Computed values

Crystal  Symmetry  Theory  Result
Y2FeCo2  Cmce  r²SCAN  shear modulus of elasticity 26 GPa; elastic modulus (E) 71 GPa
Ti2CuIn  I4/mmm  r²SCAN  magnetic moment per atom 0.00 μB per atom